Crystal	Symmetry	Case	Theory	Remark	Result
fourth transition state in the aqueous cleavage of the Si-N bond of Si(NH2)(OH)2-NH2 (a cluster model of silicon nitride) by HF with H3PO4	-	3 further explicit waters, etchant at 1 mol/L, its parts already together, associative path; at this point: Si-N breaks	B3LYP-D4/C-PCM	-	silicon–nitrogen separation along the bond to the leaving group 3.026 Å; magnitude of the unstable-mode frequency 181 cm-1
hafnium boride HfB2	P6/mmm	interstitial molybdenum diffusion	r²SCAN	-	Bader charge on Mo at the saddle point -0.04 e; m_Mo at the TS 0 μ_B; relaxation volume ΔV_rel at the transition state 27.8 Å3; shortest Mo-B interatomic distance at the saddle point 1.98 Å; shortest Mo-Hf interatomic distance at the saddle point 2.10 Å
wurtzite AlN	P63mc	B on Al's site next to a vacancy of Al, charge -1, spin 1, about C1 symmetry, nucleus: B with 4 N at 1.59 to 1.66 Å, part of the defect, 1.59 Å from the atom with the most spin	DD-PBE0 on HSE06 geometries	-	a_iso(¹¹B) -11.7 MHz; A_dip(¹¹B) (A∥ = A_iso + 2A_dip) 1.34 MHz; nuclear quadrupole coupling constant of ¹¹B -0.34 MHz; site spin magnetisation (Voronoi-cell integration) -0.012 electrons
bare Ta(110)	-	Si atom (in ClSi; bonded to Cl, and to 4 Ta of the surface) of reacted SiCl4 (split into ClSi (on Ta) and 3 × Cl (on Ta)), coverage 0.81 per nm²	RPBE ΔSCF on r2SCAN+rVV10 geometries	not checked against measurements; other products may be lower	E_B(Si 2p3/2) + Φ(adsorbate-free surface) − E_B(Si 2p3/2 of Si bonded to 4 Cl in gas-phase SiCl4) -6.25 eV